Simulation summary

CsPdC₂N₂Br (I4/mmm, tetragonal)
functional: hybrid DFT (HSE06)
calculated bandgap: 2.5 eV

PtS₂Cl₂ (C2/m, monoclinic)
functional: evGW0@r2SCAN
calculated bandgap: 1.8 eV

(001)-oriented InGaTe₃ surface (P2₁/c, monoclinic), 11.0 Å slab
functional: DFT (PBEsol)
calculated bandgap: 0.7 eV

(10-10)-oriented Sc₃Ru₂Ir surface (P-3m1, trigonal), 3.9 Å slab
functional: hybrid DFT (HSE06)
calculated bandgap: 0.0 eV

InGaS2Se (Cmc21), sheet, 1 layer
functional: HSE06+D3
calculated bandgap: 3.0 eV

WTi₂O₆, (10-10)-oriented film, about 13 Å thick, orientation given in the ordered crystal's axes, with niobium in place of the outermost titanium
functional: hybrid DFT (HSE06)
calculated bandgap: 0.0 eV

In₂Te, (100)-oriented film, thickness ≈ 9 Å, Ag substituted for the outermost In
functional: HSEsol
calculated bandgap: 0.0 eV

RhTeS2 (R-3m), (10-10) surface, 10.2 Å film
functional: hybrid DFT (HSE06)
calculated bandgap: 0.0 eV

(110)-oriented VPt surface (P4/mmm, tetragonal), 5.7 Å slab
functional: hybrid DFT (HSE06)
calculated bandgap: 0.0 eV

In2Ga2SSe3 (Pm)
functional: HSEsol
calculated bandgap: 1.5 eV

(010)-oriented FeCoSi surface (Pnma, orthorhombic), 5.6 Å slab
functional: hybrid DFT (HSE06)
calculated bandgap: 0.0 eV

CaIrIn2 (Cmcm)
functional: hybrid DFT (HSE06)
calculated bandgap: 0.0 eV

(11-20)-oriented Nb₂WMoC₄ surface (P3m1, trigonal), 4.4 Å slab
functional: DFT (PBEsol)
calculated bandgap: 0.0 eV

(110)-oriented Ca₂Cr₃O₈ surface (C2/m, monoclinic), 15.3 Å slab
functional: hybrid DFT (HSE06)
remark: doubtful: the cells may be in different spin or electronic states, so their differences needn't come from the stated change
calculated bandgap: 1.2 eV

WRu₃Al₂, (110)-oriented film, around 8 Å thick, {110} surface in the parent cubic setting, substitutional Ni on the outermost Al sites
functional: HISS
calculated bandgap: 0.0 eV

(100)-oriented RbAuS₂ surface (P4/mbm, tetragonal), 15.3 Å slab
functional: hybrid DFT (HSE06)
calculated bandgap: 1.9 eV

(11-20)-oriented SrPtO₃ surface (R-3, rhombohedral), 8.3 Å slab
functional: HSEsol+SOC
calculated bandgap: 2.3 eV

Sc2Al3Ge2, (100) film, about 10 Å thick (on the ordered crystal's own axes), with Mg for the outermost Al
functional: mBEEF
calculated bandgap: 0.0 eV

Ni5GeAs2 (Immm)
functional: DFT (LDA)
calculated bandgap: 0.0 eV

CsYMnBr6 (P312)
functional: hybrid DFT (HSE06)
calculated bandgap: 4.7 eV

InGaP2 (R-3m), (11-20) surface, 6.0 Å film
functional: hybrid DFT (HSE06)
calculated bandgap: 0.6 eV
measured: bulk InGaP2 (phase not stated): band gap 1.86 eV (lattice-matched to GaAs; varies with ordering)

Au₈AgZn₆ (R-3, rhombohedral)
functional: hybrid DFT (HSE06)
calculated bandgap: 0.0 eV

CaPtGe (P-62m), (10-10) surface, 12.1 Å film
functional: DFT (PBEsol)
calculated bandgap: 0.0 eV

Cs2RbI3 (Immm), (100) surface, 5.3 Å film
functional: DFT (PBEsol)
calculated bandgap: 3.8 eV